Compound  Symmetry  System  Theory  Result
Hf3NbPd8  Immm  -  DFT-PBEsol  mean atomic volume 16 Å3/atom
Ti2NbAl9  P-3m1  -  DFT-PBEsol  formation energy from the elements -0.3 eV/atom
MgRuCuSn  F-43m  -  DFT-PBEsol  stiffness matrix element C44 81.62 GPa; free-carrier plasma energy averaged over all directions 5.834 eV; orientationally averaged ρλ figure of merit 9.678 10⁻¹⁶ Ω m²; VRH Poisson's ratio 0.383
AlBN2  R3m  +3% biaxial strain in the (0001) plane  HSE06+BSE  index of refraction at 589 nm (excitons included) 2.307